## glassy (HfO2)0.601(Y2O3)0.259(La2O3)0.105(Al2O3)0.035
r²SCAN+rVV10 results
remark: a learned potential made the glass
dens.: 7.104 g/cm^3
modulus of elasticity in tension: 121 GPa
mean cation coordination number: 6.29
bond length (mean): 2.235 Å
formation energy: -3.77 eV/atom

## glassy (Al2O3)0.391(SiO2)0.551(B2O3)0.058
r²SCAN+rVV10 results
remark: a learned potential made the glass
dens.: 2.635 g/cm^3
modulus of elasticity in tension: 93.2 GPa
mean cation coordination number: 4.18
bond length (mean): 1.714 Å
formation energy: -3.02 eV/atom

## glassy (Al2O3)0.425(HfO2)0.425(Y2O3)0.15
r²SCAN+rVV10 results
remark: a learned potential made the glass
dens.: 5.515 g/cm^3
modulus of elasticity in tension: 130 GPa
mean cation coordination number: 5.37
bond length (mean): 2.017 Å
formation energy: -3.49 eV/atom

## glassy Hf0.63Y0.23Al0.14O0.89N0.62
r²SCAN+rVV10 results
remark: a learned potential made the glass
dens.: 7.923 g/cm^3
modulus of elasticity in tension: 138 GPa
mean cation coordination number: 5.58
bond length (mean): 2.142 Å
formation energy: -2.81 eV/atom